Simulation summary

bare Mo(110) substrate, ordered monolayer of the carboxylic acid C9H18O2 (R-COOH → RCOO* + ½ H2, R = octyl), areal density 4.09 nm⁻², 2-molecule supercell by optB88-vdW on rev-vdW-DF2 geometries (remark: this kind of calculation missed its lab check; such changes were mostly too negative; noisy by about 0.05 eV; a carboxylate has bent over, and binds through its carbon too) → overlayer-induced change in work function ΔW -0.74 eV
bare Ru(0001), ordered monolayer of the phosphonic acid C2H7O3P (R-PO(OH)2 → RPO3H* + ½ H2, R = ethyl), 3.97 molecules per nm², 1 per cell by rev-vdW-DF2 (remark: this kind of calculation missed its lab check; such changes were mostly too negative) → overlayer-induced change in work function ΔW -2.58 eV
bare Ta(110), ordered monolayer of the carboxylic acid C9H18O2 (R-COOH → RCOO* + ½ H2, R = octyl), 4.35 molecules per nm², 1 per cell by r²SCAN+rVV10 on rev-vdW-DF2 geometries (remark: this kind of calculation missed its lab check; such changes were mostly too negative; a carboxylate has bent over, and binds through its carbon too) → overlayer-induced change in work function ΔW -1.78 eV
bare rutile SnO2(110), ordered monolayer of the thiol C12H26S (R-SH → RS* + H*, R = dodecyl, H* on a surface anion), areal density 4.66 nm⁻², 2-molecule supercell by r²SCAN+rVV10 on rev-vdW-DF2 geometries (remark: this kind of calculation missed its lab check; sensitive to the slab's thickness; such changes were mostly too negative; the slab's gap closes, so charge may pass between its sides) → work function shift relative to the uncoated surface, from the vacuum potential step in the absence of band bending -2.34 eV
bare Co(0001) substrate, ordered monolayer of the sulfonic acid C12H26O3S (R-SO3H → RSO3* + ½ H2, R = dodecyl), areal density 3.81 nm⁻², 1-molecule supercell by BEEF-vdW on rev-vdW-DF2 geometries (remark: this kind of calculation missed its lab check; such changes were mostly too negative) → overlayer-induced change in work function ΔW -0.36 eV
bare Cu(100) substrate, ordered monolayer of the phosphonic acid C12H11O3P (R-PO(OH)2 → RPO3H* + ½ H2, R = biphenyl-4-yl), areal density 5.26 nm⁻², 2-molecule supercell by BEEF-vdW on rev-vdW-DF2 geometries (remark: this kind of calculation missed its lab check; such changes were mostly too negative; a proton has passed between the heads, so the equation gives their average form) → overlayer-induced change in work function ΔW -1.49 eV
pristine GaN(10-10), ordered monolayer of the thiol C8H18S (R-SH → RS* + H*, R = octyl, H* on a surface anion), areal density 3.04 nm⁻², 1-molecule supercell by BEEF-vdW on rev-vdW-DF2 geometries (remark: this kind of calculation missed its lab check; such changes were mostly too negative) → work function shift relative to the uncoated surface, from the vacuum potential step in the absence of band bending -0.12 eV
clean (001) surface of monoclinic WO3, ordered monolayer of the thiol C8H18S (R-SH → RS* + H*, R = octyl, H* on a surface anion), areal density 1.84 nm⁻², 1-molecule supercell by BEEF-vdW on rev-vdW-DF2 geometries (remark: this kind of calculation missed its lab check; such changes were mostly too negative; protons moved, so the layer isn't quite the equation's product) → work function shift relative to the uncoated surface, from the vacuum potential step in the absence of band bending -1.19 eV